DFT results

AlHCp adsorbed on Al/Ir-terminated IrAl(110)
functional: rev-vdW-DF2
shortest bond from adsorbate Al to surface Ir: 2.54 Å
shortest bond from adsorbate Al to surface Al: 2.57 Å
shortest bond from adsorbate C to surface Ir: 2.22 Å
shortest bond from adsorbate C to surface Al: 2.27 Å
longest C-C bond length within the adsorbate: 1.52 Å
Al-C bond length within the adsorbate: 2.22 Å